Calculated properties

1. Mn3Si (I4/mmm): r2SCAN meta-GGA CIELAB lightness 78, a* value 0.00, colour coordinate b* 2, chroma C* 2
2. Pd2AgZn2 (P4/mbm): r2SCAN meta-GGA CIELAB lightness 78, a* value 8, colour coordinate b* -1, chroma C* 9
3. Bi<sub>4</sub>SeS<sub>2</sub> (No. 166): r²SCAN+rVV10 CIELAB lightness 73, a* value -1, colour coordinate b* -8, chroma C* 8
4. Ba<sub>3</sub>HfIr<sub>2</sub>O<sub>9</sub> (No. 194): r2SCAN meta-GGA CIELAB lightness 59, a* value -13, colour coordinate b* 23, chroma C* 27
5. LaAg<sub>4</sub>Ga<sub>2</sub> (No. 65): r2SCAN meta-GGA CIELAB lightness 83, a* value -2, colour coordinate b* 6, chroma C* 7
6. Sc<sub>2</sub>MgMn (No. 123): r2SCAN meta-GGA CIELAB lightness 74, a* value 3, colour coordinate b* 2, chroma C* 4
7. MoCo<sub>2</sub>Zn (No. 123): r2SCAN meta-GGA CIELAB lightness 80, a* value 1, colour coordinate b* 1, chroma C* 2
8. V6RuIr (Amm2): r2SCAN meta-GGA CIELAB lightness 82, a* value 2, colour coordinate b* 3, chroma C* 3
9. Pt<sub>2</sub>AlSi (No. 99): r2SCAN meta-GGA CIELAB lightness 72, a* value -2, colour coordinate b* 0.00, chroma C* 2
10. MgNi<sub>4</sub>Rh (No. 216): r2SCAN meta-GGA CIELAB lightness 81, a* value -1, colour coordinate b* -1, chroma C* 1
11. Ag3ScSb3Se8 (R-3m): r2SCAN meta-GGA CIELAB lightness 76, a* value 0.00, colour coordinate b* -5, chroma C* 5
12. ScIrSi<sub>2</sub> (No. 62): r2SCAN meta-GGA CIELAB lightness 76, a* value -2, colour coordinate b* -1, chroma C* 2
13. Hf<sub>2</sub>Zr<sub>7</sub> (No. 189): r2SCAN meta-GGA CIELAB lightness 82, a* value 0.00, colour coordinate b* -1, chroma C* 1
14. NbPo<sub>2</sub> (No. 160): r²SCAN+rVV10 CIELAB lightness 69, a* value -1, colour coordinate b* -6, chroma C* 6
15. MoRhCu (Imm2): r2SCAN meta-GGA CIELAB lightness 82, a* value -1, colour coordinate b* 0.00, chroma C* 1
16. Sc<sub>4</sub>Hf<sub>3</sub>TiN<sub>8</sub> (No. 166): r2SCAN meta-GGA CIELAB lightness 73, a* value 27, colour coordinate b* 58, chroma C* 64